Compound & Symmetry & Case & Functional & Remark & Result \\
\hline
monoclinic TaW₄Mo & P2₁/m, no. 11 & substitutional Ti on the Ta site, substituted fraction x = 1/4 & MACE-MPA-0 (machine-learned potential) & - & substitution energy E_sub -0.08 eV \\
monoclinic La₆P₅S & C2/m, no. 12 & neutral P vacancy defect (site 3 of 3), 36 atoms/cell & PBEsol & - & near-Fermi-level density of states (DOS, window half-width ≈ 0.4 eV) 0.349 states/eV per atom \\
ordered PtS₀.₅Se₁.₅ & - & substitutional Al on the Pt site (next to 6 Se) in a sheet, substituted fraction x = 1/12 & MACE-MPA-0 (machine-learned potential) & - & substitution energy E_sub -0.85 eV \\
AuCuIn & - & (001)-oriented film, film thickness ~14 Å, plane indexed on the ordered lattice, Al replacing the outermost In atoms & PBEsol & - & workfunction 4.67 eV \\
monoclinic Li₃H₃N₂ & Pm, no. 6 & neutral N vacancy defect (4-fold site), 32-atom cell, chemical potentials of the pure elements & r²SCAN & doubtful & formation enthalpy 3.30 eV \\
cubic HfMnIr₂ & Fm3̄m, no. 225 & (1 1 0) face, d_slab = 6.7 Å & PBEsol & - & workfunction 4.60 eV \\
rhombohedral CaPuO₄ & R3̄m, no. 166 & (112̄0) face, d_slab = 7.7 Å & PBEsol+U & - & highest spin moment of any atom 2.730 μ_B \\
Ir4SnP11 & P1 & middle pair & PBEsol & doubtful & E_int of the pair (< 0 for attraction) -0.239 eV \\
trigonal ZrNb₃V₈ & P3m1, no. 156 & neutral Nb vacancy defect (next to 3 Nb, 12 V and 1 Zr), 36-atom cell, chemical potentials of the pure elements & r²SCAN & - & formation enthalpy 5.52 eV \\
hexagonal Y₃NiCu₂Al₃ & P6̄2m, no. 189 & (101̄0) face, d_slab = 12.0 Å & HSE06 & - & theoretical electronic band gap 0.00 eV \\
triclinic MgGaAlS₃Te & P1, no. 1 & - & r²SCAN & - & bulk modulus B 42 GPa \\
orthorhombic Zr₃SnN & Cmcm, no. 63 & - & PBEsol & - & lowest optical-branch frequency at the BZ center (negative for an imaginary mode) 99.94 1/cm \\